DFT results

BaMgPH (P3m1) by DFT (r2SCAN) -> orientationally averaged effective hole mass (harmonic average) 0.645 m₀
Pb$_{4}$CdTe$_{5}$ (R$\bar{3}$m) by DFT-PBEsol -> orientationally averaged effective hole mass (harmonic average) 0.182 m₀, VRH shear modulus G 19.74 GPa, isotropic Young's modulus in the Voigt–Reuss–Hill (VRH) scheme 51.93 GPa, elastic stiffness constant C$_{11}$ 71.45 GPa, elastic stiffness constant C$_{12}$ 32.66 GPa
AgZn2AlO4 (I-42m) by DFT-PBEsol (remark: doubtful: the gap is so narrow that the bands may be inverted) -> orientationally averaged effective hole mass (harmonic average) 2.305 m₀
Cs2AcLaS3O (Pm) by mBJ (remark: doubtful) -> orientationally averaged effective hole mass (harmonic average) 1.742 m₀
Cd$_{4}$S$_{2}$SeTe (P$\bar{4}$m2) by hybrid DFT (HSE06) (remark: doubtful) -> orientationally averaged effective hole mass (harmonic average) 0.323 m₀
BaSrMo$_{2}$O$_{8}$ (Pm) by DFT (r2SCAN) (remark: doubtful) -> orientationally averaged effective hole mass (harmonic average) 3.198 m₀
MgZn$_{3}$Se$_{3}$Te (P3m1) by MS1 -> orientationally averaged effective hole mass (harmonic average) 0.306 m₀
K$_{2}$ScSbTe$_{2}$S$_{2}$ (P2/m) by r²SCAN+rVV10 (remark: doubtful) -> orientationally averaged effective hole mass (harmonic average) 0.473 m₀